Computed values

Task: estimate the HSE06 on r2SCAN geometries result for 1/2[1-10](111) slip in AlSb (aluminum antimonide) in F-43m, cubic (in the shuffle set, under 3% compressive strain along the plane's normal, counting the work against that constant stress) (remark: not checked against measurements).
Answer: unstable SFE with out-of-plane relaxation only 1002 mJ/m²